Computed values

At the GGA-PBEsol level, ScVAl2Sb2 (space group F222) shows a volume per atom of 18.6 Å^3/atom.

According to GGA-PBE, IrPt (space group P-6m2) (1/1 superlattice) has a volume per atom of 15.1 Å^3/atom.